{"compound": "Al1 In3 P2 Sb2", "space_group": "Pmm2", "system": "fixed In₃AlAs₂Sb₂ cell", "method": "SCAN0", "calculated E_g (direct) [eV]": 1.286}
{"compound": "Mo2 P3", "space_group": "P6̄m2", "method": "HSE06", "formation enthalpy [eV per atom]": -0.63}
{"compound": "Hf1 P6 Sc3 Zr2", "space_group": "C2/m", "method": "N12", "density of states N(E) averaged over approximately E_F ± 0.4 eV [states/eV per atom]": 0.339}
{"compound": "Br1 Cd1 I2 K1", "space_group": "P4/mmm", "method": "LDA", "formation enthalpy [eV per atom]": -1.24}